Simulation summary

[rev-vdW-DF2] solid Co(C8H5F3NO)3 (C8H5F3NO has SMILES [O-]C(=Cc1ccccn1)C(F)(F)F), molecular crystal, sp. gr. P21/c, Z(primitive) = 4: average Co–O bond length = 1.902 Å, average Co–N bond length = 1.952 Å, shortest F···H contact between neighbouring molecules = 2.42 Å, intermolecular d_min(C···C) = 3.31 Å, shortest O···H contact between neighbouring molecules = 2.50 Å, shortest Co···C contact between neighbouring molecules = 4.33 Å